r2SCAN+U predicts that La2 Mn1 O6 Zn1 (R-3) has a Neel temperature of 5.0 K, a mean field temperature of 7.0 K, a Curie Weiss temperature of -14 K, a magnon bandwidth of 1.8 meV, a fastest magnon speed of 1.2 km/s and a slowest magnon speed of 0.54 km/s.
r2SCAN+U gives Nb2 Ni1 O10 Te2 (P-1) a Neel temperature of 12 K, a mean field temperature of 18 K, a Curie Weiss temperature of -14 K, a magnon bandwidth of 5.0 meV, a fastest magnon speed of 3.2 km/s and a slowest magnon speed of 1.2 km/s.